Computed values

triclinic potassium trithiostannate (P$\bar{1}$) was studied in DFT-r2SCAN, where its κ$_{ph}$,a (300 K, r2SCAN BTE) equals 0.49 W/(m·K), its b-axis lattice thermal conductivity at 300 K from the Boltzmann transport equation with r2SCAN equals 0.60 W/(m·K), its κ$_L$ along c at 300 K (r2SCAN-BTE) equals 0.71 W/(m·K), its phonon mean free path at 50% cumulative lattice thermal conductivity at 300 K (BTE, r2SCAN) equals 6.8 nm, its lattice contribution to the thermal conductivity at 300 K (directional average, single isotope per element, r2SCAN + BTE) equals 0.62 W/(m·K) and its Γ$_{4ph}$/Γ$_{total}$ of heat-carrying phonons at 300 K (r2SCAN, BTE) equals 17.0 %.

Within r2SCAN, intrinsic part, bands filled at 300 K, hexagonal dinickel silicide (P$\bar{6}$2m) is found to have a SHC for spin along the spin-current direction (r2SCAN) of 19 ħ/e S/cm and a spin Hall conductivity σ$_{SH}$ from the r2SCAN meta-GGA of 118 ħ/e S/cm.

Within DFT-r2SCAN, the (110) face of orthorhombic Ti$_2$PbO$_6$ (Pbcn) is found to have a surface energy per unit area of 1.04 J/m2.

orthorhombic AlIrSc (Pnma) (no spin) was studied in DFT-r2SCAN, where its formation energy from the elements equals -1.04 eV atom⁻¹.

Within the Boltzmann equation for a metal (r2SCAN, scaled by Ziman's formula, with PBEsol's spin-orbit correction), orthorhombic Sc$_3$Th$_5$ (Cmmm) (spin-orbit: if heavy) is found to have an electron-phonon resistivity at 77 K in the Ziman approximation of 19.89 micro-ohm cm.

AuCu3-type YIn3 (Pm-3m) was studied in anisotropic Eliashberg theory in r2SCAN, where its anisotropic Eliashberg T$_c$ (r2SCAN, with any spin-orbit correction) equals 1.0 K.

The (310) surface of Mn8Co (I4/mmm) was studied in DFT-r2SCAN, where its surface energy per unit area equals 1.80 J/m2.

Within r2SCAN, for the best-conducting or the mean polarisation, trigonal GaFe$_4$Mn (P$\bar{3}$m1) (remark: above a zero of ε1 at 2.82 eV that is too damped to count) is found to have a lowest plasmon energy for the electric field along the most conductive direction or averaged over directions of 15.81 eV.

Within r2SCAN+rVV10, without spin-orbit coupling, averaged at 300 K, over all directions, SrSbO2Cl (Cmcm) is found to have an average hole effective mass of 2.556 m_0.

orthorhombic Zn$_2$IrSc$_3$ (Cmmm) was studied in DFT-r2SCAN, where its atomic volume equals 17.7 Å³ per atom.

Within DFT-r2SCAN, A15 OsNb$_3$ (Pm$\bar{3}$n) is found to have a spin polarization of the current (negative for minority spin) of 0.00 %, a minimum plasma frequency over all directions of 4.84 eV, a maximum directional plasma frequency ω$_p$,max of 4.84 eV, a ρλ of 10.7 10⁻¹⁶ Ω m², a resistivity times electron mean free path along the axis where the product is smallest of 10.7 10⁻¹⁶ Ω m² and a resistivity–mean free path product along the least favorable axis of 10.7 10⁻¹⁶ Ω m².

The (110) face of tetragonal Bi$_2$CrTi$_4$ (I4/mcm) was studied in r2SCAN+rVV10, where its surface energy per unit area equals 1.16 J/m2.